{"formula": "amorphous Si3N4 surface with 4.3 NH2 nm⁻² and 4.3 NH nm⁻²", "case": "reaction [C2H3O2]* + MoO2(acac)2 → acac* + [C2H3O2]MoO2(acac) (MoO2(acac)2 = bis(acetylacetonato)dioxomolybdenum) at a full inhibitor layer of acetic acid (bound by AcOH + NH2* → C2H3O2* + NH3; 4.3 per nm²), less one molecule per cell,, 1.16 nm² supercell", "xc": "r2SCAN+rVV10", "remark": "not checked against measurements; a higher saddle may lie on the way; a structure isn't fully relaxed; crowded by its periodic images; from a constrained structure, not a true saddle; its edge-sharing tetrahedra may be unusually reactive; one patch of a glass that a learned potential made; the slab has a lower form", "activation barrier (from the adsorbed state) [eV]": 3.40}
{"formula": "4H-SiC(0001) with single-bilayer steps and hydrogen passivation everywhere but the reaction site", "case": "reaction AlCl3(g) → AlCl2* + Cl* (dissociative adsorption) at two neighbouring atoms of a step's edge (bare C and bare C), 2.62 nm² surface cell", "xc": "HSE06-D3(BJ)//r2SCAN+rVV10", "remark": "r2SCAN+rVV10 missed its lab check on barriers; a higher saddle may lie on the way; a spin crossing wasn't calculated; the saddle covers only a later part of the step", "activation barrier (from the start of the path) [eV]": 0.22, "transition-state energy (relative to the separated reactants) [eV]": -2.08, "reverse barrier [eV]": 0.11}
{"formula": "α-cristobalite SiO2(101) with 4.9 single silanols per nm²", "case": "reaction O-GaMe2* + O3 → O-GaMe(CH2-OOOH)* (oxidant's insertion; following O-H* + GaMe3 → O-GaMe2* + CH4; the grafted Ga is bonded to one O and one OH of the surface), 1.63 nm² cell", "xc": "ωB97M-V//r2SCAN+rVV10", "remark": "not checked against measurements; an electron probably moves on adsorption; one determinant describes ozone poorly; the surface has already gained unpaired spins", "activation barrier (from the adsorbed state) [eV]": 0.88}
{"formula": "Si(100)-(2×1):H with one H on each dimer atom", "case": "etch step (*Si)2SiF2 + H2O(g) → (*Si)SiF2(OH) + *SiH (H2O breaking the Si-Si back bond; once the site has reacted with 1 HF), 1.18 nm² surface cell", "xc": "r2SCAN+rVV10", "remark": "this method missed its lab check on barriers", "activation barrier (from the adsorbed state) [eV]": 1.24, "transition-state energy (relative to the separated reactants) [eV]": 0.98, "reverse barrier [eV]": 1.85, "overall barrier (largest rise from any state to a later one) [eV]": 1.24}
{"formula": "OH-covered Cu2O(100) (5.6 bridging OH per nm²), a model for native Cu oxide", "case": "reaction BuSH → SBu* + H* (by S-H scission; BuSH = butanethiol), 1.43 nm² supercell", "xc": "r2SCAN+rVV10", "remark": "this method missed its lab check on barriers", "activation barrier (from the adsorbed state) [eV]": 0.56, "transition-state energy (relative to the separated reactants) [eV]": -0.22}
{"formula": "a-HfO2 with an OH site density of 6.7 sites/nm²", "case": "reaction O-[C4H12NSi]* + Hf(MeCp)2Me2 → O-Hf(MeCp)2Me* + [C4H12NSi]Me (Hf(MeCp)2Me2 = dimethylbis(methylcyclopentadienyl)hafnium) at a full inhibitor layer of bis(dimethylamino)dimethylsilane (bound by SiMe2(NMe2)2 + H* → SiC4H12N* + C2H7N; 1.7 per nm²), 1.19 nm² supercell", "xc": "optB88-vdW//r2SCAN+rVV10", "remark": "not checked against measurements; crowded by its periodic images; from a constrained structure, not a true saddle; one patch of a glass that a learned potential made; other bonds change too", "activation barrier (from the adsorbed state) [eV]": 3.79}
{"formula": "clean Si(001)-2×1", "case": "reaction SiH3CH3(g) → SiH2CH3* + H* (dissociative adsorption) at neighbouring atoms of two dimers in one row (bare Ge and bare Ge), 2.36 nm² cell", "xc": "r2SCAN+rVV10", "remark": "this method missed its lab check on barriers; a state with two lone dangling bonds may have a lower, spin-polarized form", "activation barrier (from the adsorbed state) [eV]": 0.58, "transition-state energy (relative to the separated reactants) [eV]": 0.08, "reverse barrier [eV]": 1.73, "overall barrier (largest rise from any state to a later one) [eV]": 0.58}